First-principles data

| crystal | space group | case | method | remark | result |
|---|---|---|---|---|---|
| Al vacancy near the heterointerface of Al0.5Ga0.5N grown pseudomorphically on GaN(0001) | - | d = 3.5 Å into Al0.5Ga0.5N from interface 2, (000-1) N-face of GaN abutting Al0.5Ga0.5N, NN: 4 N | HISS | one site in one model; the defect moves or rebonds away from this site; not converged with the cell's size; the same calculation in HSE06 missed its lab check | transition level above valence band of GaN (+4/+3) 0.31 eV; transition level above valence band of GaN (+3/0) 0.94 eV |
| AlMo3 | Pm-3n | vacancy-assisted Re migration, substitutional on the Mo site, paired with a Mo vacancy, chemical potentials limited by the elemental phases or spontaneous vacancy formation, competing compounds neglected | optB86b-vdW on r2SCAN geometries | the same calculation in r2SCAN missed its lab check; an upper bound; diffusion in real samples may be far faster | activation energy of diffusion with equilibrium vacancies (Mo-rich) 6.44 eV; activation energy of diffusion with equilibrium vacancies (Al-rich) 6.14 eV |